Calculated properties

SnFeMnNb (space group No. 216)
functional: HSE06
wavenumber of the lowest-lying optical phonon at the Brillouin zone centre (negative if imaginary): 188.8 cm⁻¹

Ru2Si (space group No. 225), at 4 GPa
functional: PBEsol
wavenumber of the lowest-lying optical phonon at the Brillouin zone centre (negative if imaginary): 198.1 cm⁻¹

ZrLiSe2 (space group No. 164), +1.5% uniaxial strain parallel to [0001]
functional: MACE-MPA-0 (machine-learned potential)
wavenumber of the lowest-lying optical phonon at the Brillouin zone centre (negative if imaginary): 126.1 cm⁻¹

Cd3SnSTe3 (space group No. 6)
functional: PBEsol
wavenumber of the lowest-lying optical phonon at the Brillouin zone centre (negative if imaginary): 24.94 cm⁻¹

NbLa2KO6 (space group No. 12)
functional: PET-OMat-S (machine-learned potential)
wavenumber of the lowest-lying optical phonon at the Brillouin zone centre (negative if imaginary): 88.96 cm⁻¹

Pd7V (space group No. 225)
functional: HSE06
wavenumber of the lowest-lying optical phonon at the Brillouin zone centre (negative if imaginary): 83.56 cm⁻¹

GaInNAs (space group No. 160), under biaxial strain of -2% in the (0001) plane
functional: MACE-MPA-0 (machine-learned potential)
wavenumber of the lowest-lying optical phonon at the Brillouin zone centre (negative if imaginary): 34.78 cm⁻¹

2H-chromium disulfide, strained +1.8% in shear between [11-20] and [0001]
functional: rVV10
wavenumber of the lowest-lying optical phonon at the Brillouin zone centre (negative if imaginary): 23.56 cm⁻¹

MgH4O2Br2 (space group No. 12)
functional: PBEsol
wavenumber of the lowest-lying optical phonon at the Brillouin zone centre (negative if imaginary): 44.91 cm⁻¹
ε∞ (isotropic average): 2.710
static refractive index n(0) averaged over directions: 1.646

Sc2Hg2Cu2TeS5 (space group No. 1)
functional: r2SCAN
wavenumber of the lowest-lying optical phonon at the Brillouin zone centre (negative if imaginary): 27.72 cm⁻¹

Al2Ga2InSb5 (space group No. 160)
functional: PET-OMat-S (machine-learned potential)
wavenumber of the lowest-lying optical phonon at the Brillouin zone centre (negative if imaginary): 27.74 cm⁻¹
directionally averaged lattice thermal conductivity κL at 300 K: 10.89 W/mK
phonon thermal conductivity perpendicular to the c-axis at 300 K: 12.46 W/mK
κL along the c axis at 300 K: 7.747 W/mK
average lattice thermal conductivity of the isotopically pure crystal at 300 K: 11.00 W/mK

In4S4TeSe (space group Imm2), +4.5% shear strain between [010] and [001]
functional: r2SCAN
wavenumber of the lowest-lying optical phonon at the Brillouin zone centre (negative if imaginary): 35.17 cm⁻¹
ε∞ (isotropic average): 4.977
static refractive index n(0) averaged over directions: 2.231

Na2K2SiO4 (space group No. 12)
functional: r2SCAN
wavenumber of the lowest-lying optical phonon at the Brillouin zone centre (negative if imaginary): -326.3 cm⁻¹

HfAg2LiNaS4 (space group No. 111), under biaxial strain of -2% in the (001) plane
functional: r2SCAN
wavenumber of the lowest-lying optical phonon at the Brillouin zone centre (negative if imaginary): 34.45 cm⁻¹
ε∞ (isotropic average): 4.177
static refractive index n(0) averaged over directions: 2.044
optical birefringence (extraordinary minus ordinary): -0.170

AlScSb2S6 (space group No. 160)
functional: r²SCAN+D3(BJ)
wavenumber of the lowest-lying optical phonon at the Brillouin zone centre (negative if imaginary): 20.95 cm⁻¹

ScBiSbInO6 (space group R3), at 2 GPa
functional: r²SCAN+D3(BJ)
wavenumber of the lowest-lying optical phonon at the Brillouin zone centre (negative if imaginary): 85.55 cm⁻¹
ε∞ (isotropic average): 5.028
static refractive index n(0) averaged over directions: 2.242
optical birefringence (extraordinary minus ordinary): -0.101